Relaxed structures from a DFT study of O on Sb's site at the Sb core of the 90° Shockley partial in GaSb (F-43m)

They can include metastable forms and reference structures, such as a clean host or a free molecule. Learned potentials proposed many of the starting structures, and made any amorphous part.

The defect in the dipole's cell (Ga288OSb287, charge -1), relaxed in r2SCAN:
576
Lattice="21.2393 -21.3152 0.0118 23.7565 21.3152 -0.032 0 0 17.3492" pbc="T T T"
Sb 22.121 -18.205 0.011
Ga 24.598 -17.307 0.013
Sb 24.493 -14.648 0.013
Ga 19.495 -13.74 0.01
Ga 26.961 -13.707 0.009
Sb 11.89 -11.1 0.011
Sb 19.451 -11.079 0.013
Sb 26.93 -11.062 0.01
Ga 21.959 -10.197 0.014
Sb 21.99 -7.536 0.022
Sb 29.446 -7.524 0.008
Ga 9.301 -6.628 0.014
Ga 16.987 -6.641 0.009
Ga 24.5 -6.647 0.022
Ga 31.944 -6.628 0.019
Sb 9.208 -3.961 0.019
Sb 17.111 -3.979 0.009
Sb 24.626 -3.985 0.033
Sb 31.994 -3.956 0.026
Ga 4.143 -3.108 0.015
Ga 19.665 -3.098 0.024
Ga 27.144 -3.09 0.033
Ga 34.421 -2.796 0.023
O 34.631 -0.822 -0.008
Sb 20.038 -0.451 0.032
Sb 27.706 -0.468 0.037
Ga 1.221 0.449 0.034
Ga 22.567 0.453 0.041
Sb 22.866 3.105 0.022
Sb 30.558 3.06 0.02
Sb 15.518 3.239 0.011
Ga 33.16 3.896 0.024
Ga 25.396 3.998 0.03
Ga 17.994 4.072 0.016
Sb 33.129 6.586 0.003
Sb 18.06 6.707 0.011
Sb 25.506 6.658 0.013
Ga 28.033 7.528 0.018
Ga 35.65 7.52 -0.017
Ga 20.548 7.575 0.005
Sb 13.12 10.202 -0.009
Sb 20.569 10.222 -0.001
Sb 28.065 10.196 0.002
Ga 15.605 11.064 0.002
Ga 23.058 11.113 -0.005
Ga 30.584 11.08 0.002
Sb 15.583 13.701 0.009
Sb 23.016 13.769 -0.015
Sb 30.554 13.754 -0.011
Ga 18.05 14.609 -0.017
Ga 25.511 14.655 -0.015
Sb 25.402 17.313 -0.023
Sb 3.766 -0.451 0.1
Ga 8.592 0.429 0.082
Ga 30.396 0.39 0.057
Ga 14.948 0.679 0.354
Ga 12.658 0.666 1.349
Ga 35.131 0.1 1.647
Sb 13.226 -3.862 2.009
Sb 37.707 -0.502 2.015
Sb 11.878 3.159 2.032
Ga 35.57 -6.679 2.14
Ga 13.172 -6.554 2.097
Sb 35.533 -4.023 2.135
Ga 37.991 -3.147 2.142
Sb 34.532 2.828 2.05
Ga 37.007 3.916 2.121
Ga 7.034 4.061 2.127
Ga 14.288 4.157 2.142
Sb 36.936 6.604 2.142
Ga 9.421 7.61 2.104
Sb 21.644 17.3 2.145
Ga 24.116 18.197 2.146
Sb 18.385 -18.189 2.178
Ga 20.876 -17.297 2.183
Sb 20.752 -14.642 2.179
Sb 28.195 -14.612 2.161
Ga 15.69 -13.768 2.174
Ga 23.245 -13.758 2.179
Sb 15.668 -11.087 2.169
Sb 23.199 -11.102 2.18
Sb 30.632 -11.073 2.153
Ga 10.625 -10.176 2.185
Ga 18.188 -10.192 2.185
Ga 25.688 -10.207 2.184
Ga 33.127 -10.233 2.162
Sb 25.71 -7.559 2.189
Sb 33.114 -7.599 2.172
Sb 10.634 -7.475 2.177
Sb 18.222 -7.521 2.196
Ga 28.203 -6.69 2.184
Ga 20.75 -6.645 2.194
Sb 5.452 -3.977 2.194
Sb 20.882 -3.982 2.207
Sb 28.273 -4.046 2.207
Ga 30.765 -3.238 2.239
Ga 23.416 -3.084 2.204
Ga 7.959 -3.026 2.232
Ga 15.857 -3.043 2.154
Sb 23.804 -0.441 2.206
Ga 26.394 0.44 2.193
Ga 18.907 0.454 2.221
Ga 42.498 0.473 2.155
Sb 4.598 3.103 2.173
Sb 19.151 3.112 2.185
Sb 26.666 3.095 2.183
Ga 29.244 3.926 2.195
Ga 21.65 4.006 2.188
Sb 29.313 6.61 2.172
Sb 21.762 6.664 2.175
Sb 14.35 6.768 2.174
Ga 31.857 7.476 2.181
Ga 16.839 7.591 2.179
Ga 24.265 7.559 2.177
Sb 16.84 10.228 2.181
Sb 24.303 10.22 2.166
Sb 31.875 10.177 2.165
Ga 19.324 11.101 2.166
Ga 26.811 11.107 2.166
Sb 19.283 13.746 2.16
Sb 26.784 13.772 2.158
Ga 21.757 14.647 2.155
Ga 29.295 14.67 2.163
Sb 23.768 20.856 2.165
Sb 16.414 -0.426 2.256
Ga 5.076 0.456 2.254
Sb 31.3 -0.656 2.419
Sb 7.668 -0.361 2.421
Sb 33.887 -0.629 3.839
Sb 12.669 -0.379 3.881
Ga 12.077 -2.977 4.232
Ga 10.675 4.116 4.23
Sb 24.483 -14.655 4.35
Sb 16.98 -14.642 4.342
Ga 19.488 -13.754 4.349
Ga 26.961 -13.763 4.346
Sb 11.883 -11.124 4.345
Sb 19.452 -11.094 4.348
Sb 26.909 -11.117 4.348
Ga 14.392 -10.168 4.328
Ga 29.39 -10.241 4.334
Sb 14.409 -7.47 4.306
Sb 39.19 -4.039 4.322
Ga 34.282 -3.215 4.3
Sb 41.263 -0.449 4.304
Ga 1.237 0.456 4.341
Ga 38.709 0.458 4.264
Sb 15.438 3.107 4.285
Sb 38.336 3.102 4.305
Sb 8.208 3.23 4.33
Ga 33.15 3.709 4.279
Ga 17.923 3.999 4.344
Ga 25.411 3.998 4.347
Ga 40.844 4.015 4.311
Sb 33.136 6.47 4.308
Sb 10.657 6.747 4.257
Sb 18.031 6.656 4.342
Sb 25.521 6.664 4.337
Ga 20.523 7.543 4.341
Ga 28.051 7.542 4.329
Ga 35.632 7.485 4.31
Ga 13.129 7.622 4.337
Sb 13.114 10.248 4.337
Sb 20.553 10.196 4.332
Sb 28.092 10.219 4.326
Ga 15.592 11.13 4.332
Ga 23.043 11.094 4.333
Ga 30.618 11.12 4.326
Sb 15.549 13.775 4.326
Sb 23.005 13.751 4.324
Sb 30.622 13.814 4.323
Ga 18.031 14.633 4.319
Ga 25.497 14.638 4.324
Sb 25.38 17.296 4.317
Ga 20.394 18.213 4.311
Sb 22.127 -18.203 4.354
Ga 24.603 -17.306 4.356
Ga 21.96 -10.208 4.351
Sb 29.384 -7.611 4.353
Sb 21.996 -7.549 4.355
Ga 31.879 -6.82 4.366
Ga 16.955 -6.608 4.361
Ga 24.501 -6.648 4.36
Ga 9.387 -6.51 4.355
Sb 31.882 -4.214 4.395
Sb 24.629 -3.994 4.369
Sb 17.046 -3.933 4.375
Sb 9.41 -3.796 4.361
Ga 4.111 -3.123 4.351
Ga 19.622 -3.079 4.366
Ga 27.139 -3.099 4.39
Sb 3.75 -0.462 4.358
Sb 27.532 -0.463 4.411
Sb 19.997 -0.431 4.44
Ga 15.154 0.434 4.404
Ga 22.554 0.454 4.382
Sb 30.497 3.009 4.367
Sb 22.878 3.107 4.351
Ga 30.096 0.367 4.544
Ga 8.787 0.66 4.696
Ga 11.072 0.652 5.703
Sb 37.386 -0.514 6.326
Sb 11.823 3.144 6.377
Ga 9.427 7.578 6.449
Sb 18.364 -18.2 6.514
Ga 20.858 -17.304 6.521
Sb 20.745 -14.647 6.521
Sb 28.188 -14.615 6.53
Ga 15.673 -13.778 6.504
Ga 23.24 -13.76 6.522
Sb 15.659 -11.097 6.494
Sb 23.197 -11.102 6.522
Sb 30.629 -11.102 6.497
Ga 10.623 -10.189 6.512
Ga 18.182 -10.211 6.512
Ga 25.688 -10.201 6.515
Ga 33.117 -10.248 6.528
Sb 33.1 -7.629 6.543
Sb 10.632 -7.487 6.519
Sb 18.221 -7.544 6.511
Sb 25.717 -7.549 6.527
Ga 20.746 -6.661 6.519
Ga 28.214 -6.664 6.526
Ga 35.547 -6.691 6.516
Ga 13.166 -6.561 6.495
Sb 35.484 -4.052 6.517
Sb 5.428 -4.014 6.509
Sb 20.873 -4.001 6.52
Sb 28.33 -4.016 6.549
Sb 13.215 -3.866 6.488
Ga 7.921 -3.055 6.508
Ga 23.401 -3.102 6.528
Ga 37.921 -3.122 6.454
Sb 23.759 -0.454 6.539
Ga 34.609 0.283 6.538
Ga 26.273 0.462 6.531
Ga 42.504 0.462 6.459
Sb 34.428 2.974 6.535
Sb 4.595 3.11 6.515
Sb 19.126 3.105 6.519
Sb 26.646 3.106 6.516
Ga 36.981 3.91 6.487
Ga 14.307 4.016 6.469
Ga 21.642 3.991 6.513
Ga 29.215 3.976 6.506
Ga 7.042 4.065 6.527
Sb 29.297 6.641 6.501
Sb 36.914 6.6 6.486
Sb 14.329 6.668 6.485
Sb 21.758 6.653 6.509
Ga 24.265 7.543 6.505
Ga 31.857 7.452 6.473
Ga 16.807 7.566 6.499
Sb 16.82 10.216 6.496
Sb 24.299 10.205 6.5
Sb 31.877 10.16 6.482
Ga 19.312 11.083 6.495
Ga 26.808 11.085 6.495
Sb 19.274 13.73 6.48
Sb 26.773 13.749 6.49
Ga 21.748 14.644 6.487
Ga 29.282 14.637 6.487
Sb 21.641 17.3 6.478
Ga 24.116 18.201 6.487
Sb 23.802 20.865 6.488
Ga 30.821 -3.104 6.551
Ga 15.809 -3.004 6.566
Sb 31.487 -0.536 6.643
Sb 7.334 -0.437 6.621
Ga 4.849 0.446 6.567
Ga 18.681 0.461 6.599
Sb 16.076 -0.343 6.75
Sb 11.076 -0.411 8.215
Ga 38.694 0.378 8.482
Sb 14.44 -7.526 8.642
Sb 39.158 -4.073 8.613
Ga 11.712 -3.008 8.559
Sb 41.251 -0.467 8.582
Ga 30.004 0.393 8.611
Sb 38.306 3.034 8.645
Ga 40.808 3.995 8.649
Ga 10.691 4.088 8.566
Sb 10.649 6.715 8.616
Ga 18.025 14.604 8.639
Ga 20.361 18.195 8.629
Sb 22.118 -18.211 8.69
Ga 24.593 -17.313 8.691
Sb 16.954 -14.657 8.679
Sb 24.486 -14.656 8.689
Ga 19.466 -13.763 8.687
Ga 26.952 -13.722 8.686
Sb 11.875 -11.121 8.687
Sb 19.434 -11.098 8.688
Sb 26.915 -11.082 8.686
Ga 14.396 -10.208 8.667
Ga 21.944 -10.213 8.688
Ga 29.404 -10.212 8.666
Sb 21.975 -7.552 8.694
Sb 29.417 -7.572 8.689
Ga 24.481 -6.66 8.693
Ga 31.906 -6.717 8.709
Ga 9.304 -6.633 8.688
Ga 16.977 -6.65 8.683
Sb 31.949 -4.081 8.725
Sb 9.212 -3.965 8.694
Sb 17.101 -3.986 8.681
Sb 24.6 -4.003 8.702
Ga 4.142 -3.113 8.692
Ga 19.652 -3.104 8.692
Ga 27.107 -3.105 8.693
Sb 20.015 -0.455 8.694
Sb 27.455 -0.461 8.694
Ga 1.222 0.444 8.729
Ga 22.533 0.459 8.686
Sb 30.425 3.041 8.683
Sb 8.273 3.106 8.664
Sb 22.866 3.106 8.686
Sb 15.52 3.243 8.683
Ga 33.028 3.847 8.689
Ga 25.399 4 8.683
Ga 17.995 4.081 8.685
Sb 33.094 6.552 8.67
Sb 18.056 6.72 8.676
Sb 25.511 6.659 8.679
Ga 28.039 7.53 8.677
Ga 35.617 7.491 8.655
Ga 13.133 7.561 8.655
Ga 20.549 7.575 8.677
Sb 13.122 10.186 8.662
Sb 20.563 10.223 8.669
Sb 28.068 10.194 8.669
Ga 30.598 11.048 8.664
Ga 15.592 11.091 8.668
Ga 23.056 11.109 8.668
Sb 15.548 13.73 8.672
Sb 30.563 13.732 8.658
Sb 23.01 13.765 8.659
Ga 25.508 14.647 8.66
Sb 25.4 17.306 8.653
Ga 34.42 -3.22 8.803
Sb 3.766 -0.456 8.786
Ga 8.601 0.427 8.76
Ga 14.958 0.68 9.028
Sb 34.883 -0.643 9.246
Ga 12.667 0.664 10.028
Sb 37.49 -0.647 10.607
Sb 13.229 -3.864 10.685
Sb 11.883 3.157 10.707
Sb 18.36 -18.208 10.837
Sb 28.19 -14.626 10.835
Ga 15.643 -13.81 10.849
Sb 15.644 -11.118 10.845
Sb 30.622 -11.102 10.829
Ga 33.121 -10.29 10.841
Ga 13.171 -6.556 10.773
Ga 37.969 -3.245 10.813
Ga 15.86 -3.043 10.83
Ga 42.402 0.444 10.79
Sb 4.6 3.095 10.845
Ga 36.909 3.829 10.816
Ga 7.034 4.052 10.801
Ga 14.293 4.155 10.819
Sb 36.875 6.545 10.82
Sb 21.766 6.662 10.849
Ga 9.416 7.588 10.78
Ga 16.838 7.599 10.849
Sb 16.833 10.238 10.849
Sb 24.304 10.214 10.839
Sb 31.874 10.163 10.846
Ga 19.319 11.104 10.837
Ga 26.815 11.098 10.84
Sb 19.267 13.749 10.823
Sb 26.786 13.764 10.831
Ga 21.743 14.647 10.823
Ga 29.299 14.658 10.829
Sb 21.622 17.301 10.802
Ga 24.097 18.195 10.809
Sb 23.704 20.849 10.821
Ga 20.856 -17.307 10.851
Sb 20.738 -14.653 10.851
Ga 23.233 -13.764 10.852
Sb 23.192 -11.108 10.853
Ga 10.622 -10.182 10.862
Ga 18.167 -10.215 10.859
Ga 25.682 -10.208 10.857
Sb 33.107 -7.672 10.85
Sb 25.704 -7.557 10.86
Sb 10.634 -7.479 10.852
Sb 18.205 -7.54 10.87
Ga 35.578 -6.811 10.908
Ga 20.732 -6.66 10.865
Ga 28.197 -6.676 10.853
Sb 5.456 -3.986 10.864
Sb 20.856 -3.995 10.877
Sb 28.288 -4.023 10.862
Ga 30.782 -3.158 10.887
Ga 23.383 -3.097 10.867
Ga 7.962 -3.029 10.905
Sb 31.019 -0.496 10.865
Sb 16.422 -0.425 10.935
Sb 23.698 -0.444 10.879
Ga 5.084 0.451 10.929
Ga 18.918 0.456 10.9
Ga 26.231 0.463 10.853
Sb 34.265 2.978 10.922
Sb 19.155 3.115 10.855
Sb 26.628 3.104 10.862
Ga 21.658 4.003 10.862
Ga 29.199 3.966 10.863
Sb 29.293 6.634 10.854
Sb 14.352 6.765 10.852
Ga 31.85 7.457 10.869
Ga 24.272 7.552 10.851
Sb 35.541 -4.195 10.955
Sb 7.674 -0.364 11.096
Ga 33.492 0.416 11.203
Sb 12.676 -0.379 12.559
Ga 12.08 -2.976 12.908
Sb 41.162 -0.466 12.944
Ga 38.556 0.424 12.906
Ga 10.676 4.111 12.906
Sb 10.657 6.74 12.935
Sb 22.127 -18.21 13.012
Ga 24.602 -17.31 13.022
Sb 16.96 -14.666 13.011
Sb 24.478 -14.661 13.02
Ga 19.472 -13.771 13.019
Ga 26.956 -13.771 13.017
Sb 11.879 -11.126 13.024
Sb 19.441 -11.108 13.021
Sb 26.901 -11.127 13.02
Ga 29.381 -10.256 13.004
Ga 14.388 -10.17 13.005
Ga 21.949 -10.219 13.023
Sb 21.982 -7.559 13.027
Sb 29.367 -7.628 13.018
Sb 14.408 -7.472 12.982
Ga 31.864 -6.855 13.012
Ga 24.484 -6.658 13.027
Ga 16.954 -6.61 13.037
Ga 9.387 -6.509 13.029
Sb 31.857 -4.247 13.025
Sb 39.196 -4.061 13.002
Sb 24.597 -4.002 13.031
Sb 9.412 -3.796 13.035
Ga 4.107 -3.127 13.015
Ga 19.622 -3.08 13.046
Ga 27.1 -3.11 13.024
Sb 3.737 -0.466 13.016
Sb 27.377 -0.458 13.046
Ga 1.217 0.448 12.983
Ga 29.863 0.442 13.009
Sb 15.441 3.107 12.963
Sb 22.876 3.107 13.038
Sb 38.299 3.076 12.977
Sb 8.209 3.226 13.004
Ga 17.928 3.997 13.017
Ga 25.407 3.998 13.04
Ga 40.825 3.987 12.97
Sb 18.033 6.654 13.011
Sb 25.52 6.664 13.024
Ga 20.525 7.543 13.015
Ga 28.049 7.542 13.027
Ga 35.624 7.483 13.002
Ga 13.129 7.609 13.02
Sb 13.115 10.231 13.024
Sb 20.552 10.198 13.004
Sb 28.09 10.219 13.011
Ga 15.605 11.078 13.041
Ga 23.043 11.093 13.005
Ga 30.616 11.122 13.003
Sb 23.001 13.751 12.99
Sb 30.621 13.816 12.996
Ga 18.038 14.611 13.006
Ga 25.495 14.636 12.992
Sb 25.374 17.294 12.979
Ga 20.388 18.206 12.976
Sb 17.046 -3.935 13.053
Ga 34.274 -3.306 13.107
Sb 19.997 -0.432 13.134
Ga 15.162 0.434 13.084
Ga 22.553 0.455 13.099
Sb 30.433 3.05 13.056
Ga 33.073 3.814 13.144
Sb 33.102 6.533 13.075
Sb 15.574 13.71 13.071
Ga 8.79 0.658 13.37
Sb 33.763 -0.735 13.636
Ga 11.073 0.65 14.379
Sb 31.187 -0.684 15.001
Ga 42.488 0.458 15.088
Sb 11.822 3.142 15.055
Ga 14.307 4.012 15.148
Ga 9.428 7.583 15.124
Sb 21.649 17.304 15.145
Sb 23.795 20.866 15.134
Sb 18.376 -18.201 15.167
Ga 20.869 -17.309 15.18
Sb 20.744 -14.652 15.189
Sb 28.189 -14.611 15.202
Ga 15.684 -13.775 15.18
Ga 23.238 -13.767 15.192
Sb 15.665 -11.095 15.167
Sb 23.19 -11.111 15.195
Sb 30.632 -11.093 15.171
Ga 10.625 -10.177 15.191
Ga 18.187 -10.207 15.187
Ga 25.679 -10.218 15.188
Ga 33.118 -10.231 15.203
Sb 25.693 -7.57 15.197
Sb 33.103 -7.602 15.211
Sb 10.634 -7.479 15.195
Sb 18.226 -7.54 15.186
Ga 20.752 -6.656 15.195
Ga 28.185 -6.707 15.191
Ga 35.566 -6.71 15.248
Ga 13.168 -6.555 15.171
Sb 28.236 -4.066 15.197
Sb 5.423 -4.01 15.178
Sb 20.882 -3.996 15.199
Sb 13.217 -3.862 15.165
Ga 30.722 -3.279 15.177
Ga 37.974 -3.17 15.168
Ga 7.919 -3.054 15.18
Ga 23.412 -3.096 15.211
Ga 15.813 -3.002 15.245
Sb 37.64 -0.526 15.2
Ga 4.842 0.446 15.225
Sb 4.593 3.111 15.184
Sb 19.125 3.105 15.198
Sb 26.647 3.107 15.221
Ga 36.997 3.913 15.184
Ga 21.64 3.991 15.198
Ga 29.21 3.961 15.227
Ga 7.041 4.067 15.199
Sb 29.3 6.636 15.206
Sb 36.929 6.601 15.164
Sb 14.33 6.663 15.168
Sb 21.756 6.654 15.187
Ga 16.816 7.538 15.182
Ga 24.262 7.545 15.188
Ga 31.837 7.517 15.202
Sb 16.84 10.179 15.19
Sb 24.297 10.207 15.176
Sb 31.866 10.203 15.181
Ga 19.32 11.08 15.176
Ga 26.805 11.089 15.176
Sb 19.287 13.728 15.166
Sb 26.77 13.753 15.163
Ga 21.758 14.646 15.16
Ga 29.278 14.643 15.158
Ga 24.122 18.203 15.152
Sb 35.528 -4.052 15.279
Sb 23.803 -0.452 15.252
Sb 7.328 -0.437 15.289
Ga 18.687 0.46 15.289
Ga 26.342 0.457 15.281
Sb 34.511 2.857 15.315
Sb 16.08 -0.342 15.433
Ga 35.11 0.149 15.716
Sb 11.067 -0.411 16.889
Ga 11.708 -3.006 17.233
Ga 10.687 4.092 17.241
Ga 14.41 -10.192 17.34
Ga 29.423 -10.175 17.338
Sb 14.448 -7.514 17.316
Sb 39.202 -4.064 17.331
Sb 41.396 -0.459 17.299
Ga 38.925 0.478 17.263
Sb 8.269 3.11 17.338
Sb 38.4 3.1 17.318
Ga 40.885 4.033 17.316
Sb 10.647 6.721 17.291
Ga 13.129 7.573 17.331
Ga 20.406 18.191 17.317
Sb 16.991 -14.626 17.351
